Calculated properties

compound	case	functional	remark	overall reaction barrier, maximum energy rise from any state to a subsequent state, including product desorption [eV]
hydroxylated monoclinic HfO2(-111), with 2.3 terminal OH and 2.3 bridging OH per nm²	reaction O-H* + Ta(NtBu)(NEt2)3 → O-Ta(NtBu)(NEt2)2* + HNEt2 (first ligand exchange), 1.31 nm² cell	rev-vdW-DF2//r²SCAN+rVV10	r2SCAN+rVV10 missed its lab check on barriers; the path ends above the lowest product, and the step's own rise may be far lower	1.03